Calculated properties

crystal & symmetry & system & functional & result \\
\hline
La4Zn3O4TeSe2S2 & I-4m2 & substitutional As on the Se site (As_Se) & the study of a defect (r2SCAN, against HSE06's band edges) & defect formation energy E_f (EF at midgap, most favorable chemical potentials) -0.17 eV \\
BaSn12Te13 & R-3 & - & r2SCAN+rVV10 & formation energy per atom -0.4 eV per atom \\
RbMg6(BF4)F12 & P2_1/m & - & r2SCAN meta-GGA & net magnetic moment μ 0.0 μB/atom \\
ScInTe2 & R-3m & compare: mixture & PBEsol against the same mixture relaxed again & E(compound) − E(competing-phase mixture) in PBEsol 6 meV atom⁻¹ \\
Hf3Pt2C2 & R-3m & - & r2SCAN meta-GGA & volume per atom 15 Å3/atom \\
Ni5Pt3O12 & R-3 & - & r2SCAN meta-GGA & net magnetic moment μ 0.0 μB/atom \\
(CO2)(SO2F2) & Cmm2 & (203) slab & r2SCAN+rVV10 & surface energy γ 0.1 J m⁻² \\
PdAl & P213 & (201) surface & r2SCAN meta-GGA & surface energy γ 1.7 J m⁻² \\
Ce2Ni4Al3 & Cmce & - & r2SCAN meta-GGA & formation energy per atom -0.5 eV per atom \\
LaMgSiPS6 & R3 & - & DD-RSH-CAM with spin-orbit coupling & theoretical DD-RSH-CAM minimum direct gap minus fundamental gap 0.02 eV \\
Mg3B2O2(10-17) surface & R-3m & - & r2SCAN meta-GGA & surface energy γ 1.4 J m⁻² \\
Ba5Ru8O26 & C2/m & - & a learned potential, on a structure that the potential relaxed and DFT didn't & volume after relaxation with a machine-learning interatomic potential instead of DFT 16.29 Å3/atom; MLFF formation energy E_form of the MLFF-optimised structure without DFT re-optimisation -1.515 eV per atom; ML-potential decomposition energy (negative if stable, structure relaxed by the potential and not by DFT) 70 meV atom⁻¹ \\
Pr2PdTiO7 & Imma & neutral vacant O site (Vac_O), under oxygen-rich conditions & DFT (PBEsol) & formation energy E_f 2.3 eV \\
wadeite-type K2TiSi3O9(10-10) surface & - & slab: large & the study of adsorption in HSE06 (starting from r2SCAN's structures) & OH adsorption energy (HSE06) 1.58 eV \\
ZrOs2Si2 & Pbca & - & r2SCAN meta-GGA & formation energy per atom -0.7 eV per atom \\
orthorhombic BaBi4Ti4O15 & Cmc2_1 & - & r2SCAN meta-GGA & net magnetic moment μ 0.0 μB/atom \\
YHfN2 & I4_1/amd & - & r2SCAN meta-GGA & compression modulus 223 GPa \\
ScPd2Sb & Fm-3m & (311) surface & r2SCAN meta-GGA & electron work function 3.9 eV \\
Sb15IF48 & Cm & - & optB86b-vdW & formation energy per atom -2.3 eV per atom \\
TlCu3Al4O12(100) surface & Im-3 & - & r2SCAN meta-GGA & electron work function 6.5 eV \\
CdSiP2 & Pna2_1 & - & r2SCAN meta-GGA & volume per atom 21 Å3/atom \\
La2YTaO7 & Cmcm & - & DFT (PBEsol) & theoretical band gap 3.2 eV \\
YB2C2(112) surface & P4/mbm & - & r2SCAN meta-GGA & surface energy γ 1.9 J m⁻² \\
CsZr8W60Bi8 & Cmmm & - & r2SCAN+rVV10 & density ρ 15.97 g/cm^3; energy relative to the most stable decomposition products 79 meV atom⁻¹; atomisation energy per atom 7.47 eV per atom; D(EF) 0.42 per eV per atom \\